Sr4AsBiO (space group I4mm) | DFT (LDA) | V/N 28.2 Å^3/atom